Calculated properties

r2SCAN+rVV10 run on pristine TiN(100), MoCl5 adsorbed on a full inhibitor layer of benzotriazole (bound by benzotriazole → C6H4N3* + ½ H2; 5.0 per nm²), 1.78 nm² cell (remark: its electronic state is in doubt; the adsorbed precursor is ionized, so this holds only at about one per cell) finished: shortest distance from the molecule's Mo to an inhibitor's H = 3.20 Å, height of the precursor's Mo above the undisturbed layer's top heavy atom = 3.2 Å, net Bader charge of the adsorbed molecule = -0.62 e
r2SCAN+rVV10 run on clean (110) surface of tungsten, MoO2Cl2 adsorbed on a full inhibitor layer of butanethiol (bound by BuSH → C4H9* + S* + ½ H2; 2.7 per nm²), 1.48 nm² cell (remark: the adsorbed precursor is ionized, so this holds only at about one per cell) finished: shortest distance from the molecule's Mo to an inhibitor's H = 3.09 Å, height of the precursor's Mo above the undisturbed layer's top heavy atom = 0.4 Å, net Bader charge of the adsorbed molecule = -0.54 e